When the transition state for formation of MoO(SiHCl₂)F₃ and HF from MoOF₄ and SiH₂Cl₂ by homogeneous vapor-phase silylation (on the singlet potential energy surface) is calculated with ωB97X-V, the H···F separation in the nascent bond is 1.24 Å and the H–F Mayer bond order (forming bond) is 0.35.
When the gas-phase reaction PtF₆ + N₂H₄ → Pt(NH₂NH)F₅ + HF is calculated with ωB97X-D3(BJ), the H–F internuclear separation for the new bond in the second-listed product is 0.93 Å and the Mayer bond order (MBO) of the newly formed H–F bond in the second product is 0.97.